According to r²SCAN+SOC, Ir<sub>7</sub>Rh<sub>3</sub> (space group C2/m) has a density of states N(E) averaged over approximately E<sub>F</sub> ± 0.2 eV of 0.970 states/eV per atom.

According to DFT (PBEsol), Co3Ni3Cu (space group P63/m) has a unit-cell parameter a of 6.513 Å and a length of lattice vector c of 4.014 Å.

According to HSE06 hybrid DFT, the MnCo<sub>5</sub>Ga<sub>4</sub>(110) surface (space group P4/mmm) (t<sub>film</sub> = 8.0 Å) has a net magnetization of 1.15 μB per atom.

At the HSE12 level, a 2D sheet of hafnium ditelluride (space group R-3m) (layer count 1) (remark: doubtful) shows a calculated E<sub>g</sub> of 0.41 eV.